DFT results

Compound; Space group; Functional; Volume [Å³/atom]
FeHf₂ZrN₅; C2/m; r²SCAN; 12.7
V₈Si₃O₁₆; P4̄m2; r²SCAN+U; 10.3
Al8TaNb7O32; P2; r²SCAN; 10.0
Tl₂ScTiTe₄; P2/m; r²SCAN; 31.2
BaMnCrO6; P21/c; r²SCAN+U; 15.0
Sr₂FeCo₃Si₄; Cm; r²SCAN; 16.7
ZnFe₂GeN₄; I4̄2m; r²SCAN; 11.3
Rh5V3O16; Cmmm; r²SCAN+rVV10; 10.1